Calculated properties

r2SCAN (our DFT code, on a learned potential's structure) predicts that a Σ17(410) grain boundary in Cu with S in hole 1 has a grain boundary specific resistivity of 0.7021 fΩ m².

r2SCAN (VASP) predicts that oxygen on Re(0001) at -1.3% strain has an O adsorption energy at 1/4 ML coverage of -3.66 eV, a differential O adsorption energy from 1/4 to 1/2 ML of -3.58 eV, a ΔWF at 1/4 ML coverage of 0.19 eV and a surface-normal vibrational wavenumber of O at 1/4 ML of 571 1/cm.

PET-MAD (a learned potential) predicts that a Σ5(210) grain boundary in Mo with S in hole 1 has a segregation energy per point defect of -2.40 eV, a grain-boundary energy γGB of 0.215 J/m^2 and a grain boundary expansion of 0.622 Å.

PET-OMATPES (a learned potential) predicts that a Σ5(210) cobalt grain boundary (2-fold cell) with nitrogen segregated to interstitial site 1 and sulfur to the compressed substitutional site has a segregation energy per point defect of -0.797 eV, a grain-boundary energy γGB of 0.587 J/m^2 and a grain boundary expansion of 0.760 Å.

PET-MAD (a learned potential) gives W Σ7(123) GB (2× cell) + O_i (site 2) + F_i (site 3) a segregation energy per point defect of -3.69 eV and a grain boundary expansion of 0.647 Å.

r2SCAN (our DFT code, relaxing) predicts that the Σ3(111) GB in W with interstitial B at site 1 in a 2× supercell has a segregation energy per point defect of -3.18 eV, a grain-boundary energy γGB of 1.16 J/m^2 and a grain boundary expansion of 0.447 Å.

a tunnelling model on HSE06+SOC predicts that a-Ti₀.₆₂(Si,Ge)0.38/Si₀.₅Ge₀.₅ contact sample no. 4 with Ga_Ge at film site no. 6 (7 Ti + 2 Si coordination) has a log₁₀(ρc in Ω·cm²) of -8.88.

PET-MAD (a learned potential) predicts that Si hopping along C(for Si³⁺)-O-Si⁴⁺ at a Si(001)/SiO2 interface, model A (across 28: Si-O-Si 167°) has an energy after the jump minus energy before of 4.88 eV and an Em of 5.60 eV.

r2SCAN (VASP, free layers: 2, k points: 12, layers: 4, spin orbit: False) predicts that O/Pt(111) (ε = +2%) has an O adsorption energy at 1/4 ML coverage of -1.43 eV, a differential O adsorption energy from 1/4 to 1/2 ML of -0.915 eV, a ΔWF at 1/4 ML coverage of 0.11 eV and a surface-normal vibrational wavenumber of O at 1/4 ML of 457 1/cm.

PET-MAD (a learned potential, unrelaxed) predicts that phosphorus replacing silicon at site 1 (surrounded by 1 Ge and 3 Si) in atomic layer 2 of sample 1 of an amorphous Ti₀.₅₀(Si,Ge)0.50 contact on Si₀.₅Ge₀.₅ has an E_seg (bulk → site) of -0.244 eV.

PET-MAD (a learned potential) predicts that C hopping along Si³⁺-C(for O)-Si³⁺ at a Si(110)/SiO2 interface, model H (across 38: Si-O-Si 162°) has an energy after the jump minus energy before of 0.994 eV and an Em of 1.14 eV.

r2SCAN predicts that S for Si in the film (site 15, with 6 Ti and 2 Si as neighbours) at a contact of amorphous Ti0.50Si0.50 on Si, wide sample 8 has a ΔV on dopant incorporation of 3.59 Å3, a residual energy after dopant removal of 0.0025 eV and a size of the volume change retained after the dopant is taken out of 0.070 Å3.

HSE06 (our DFT code, unrelaxed) predicts that Ga substituting for Si in plane 3 (site 1, 4 Si neighbors) at the a-Co₀.₅₀Si₀.₅₀/Si interface, sample 3 has an E_seg (bulk → site) of -0.229 eV and a ΦBn shift of 0.502 eV.

PET-MAD (a learned potential) gives N hopping along Ge(for Si⁰)-Ge(for Si¹⁺)-S(for O) at a Si(111)/SiO2 interface, model A (entry 19: Si-Si 2.30 Å, Si-O-Si 135°) a defect formation energy relative to the atom in c-Si of -0.407 eV and an Em of 1.91 eV.

r2SCAN predicts that the Σ5(310) Mo GB co-doped with C (interstitial position 1 and compact substitutional position) and O (interstitial position 3) has a segregation energy per point defect of -1.75 eV, a grain boundary expansion of 1.37 Å and a grain boundary specific resistivity of 2.119 fΩ m².

r2SCAN gives In for Si in the film (site 22, with 8 Ti and 2 Si as neighbours) at a contact of amorphous Ti0.50Si0.50 on Si, wide sample 4 a ΔV on dopant incorporation of 5.95 Å3, a residual energy after dopant removal of 0.00058 eV and a size of the volume change retained after the dopant is taken out of 0.56 Å3.

the mean of r2SCAN and BEEF-vdW predicts that O/Fe(110) (ε = +10.8%) has an O adsorption energy at 1/4 ML coverage of -3.60 eV, a surface-normal vibrational wavenumber of O at 1/4 ML of 430 1/cm and a surface–subsurface layer swap energy with adsorbed O of 0.00 eV atom⁻¹.

a tunnelling model on r2SCAN (VASP, relaxed) predicts that Ga for Si in plane 3 (site 1, with 4 Si as neighbours) at a contact of amorphous Zr0.50Si0.50 on Si, sample 3 has a log₁₀(ρc in Ω·cm²) of -9.20.

a tunnelling model on r2SCAN (VASP, relaxed) gives the Sb impurity occupying Si site 4 in the amorphous Ti₀.₅₀Si₀.₅₀ contact film on Si (sample 14, neighbouring atoms: 5 Ti and 3 Si) a log₁₀(ρc in Ω·cm²) of -9.27.

LDA (CP2K, on a learned potential's structure) gives the C-doped Ru (11-22) GB (interstitial site 2) a grain boundary specific resistivity of 0.6066 fΩ m².

HSE06 gives N migration along the CH₂–Si⁴⁺–CH₂ path (each CH₂ replacing O) at the Si(110)/SiO₂ interface under -1.2% strain (model A, around site 42, Si–O–Si angles of 164° and 121°) an energy after the jump minus energy before of -0.508 eV and an Em of 3.39 eV.

the mean of r2SCAN and BEEF-vdW gives oxygen on a monolayer of Ru on Ir(111) an O adsorption energy at 1/4 ML coverage of -2.89 eV, a differential O adsorption energy from 1/4 to 1/2 ML of -2.31 eV, an E_ads(O) from 1/2 to 1 ML of -1.78 eV, a surface-normal vibrational wavenumber of O at 1/4 ML of 480 1/cm and a surface–subsurface layer swap energy with adsorbed O of 0.19 eV atom⁻¹.

HSE06+SOC gives the amorphous Ti₀.₆₂Si₀.₃₈ contact to Si with Al substituted for Si at film site 6 (neighbours: 9 Ti, sample 2) an E_seg (bulk → site) of -0.399 eV and a ΦBn shift of 0.027 eV.

a tunnelling model on r2SCAN (VASP, relaxed) predicts that the B impurity occupying Si site 11 in the amorphous Ti₀.₅₀Si₀.₅₀ contact film on Si (sample 8, neighbouring atoms: 7 Ti and 2 Si) has a log₁₀(ρc in Ω·cm²) of -8.84.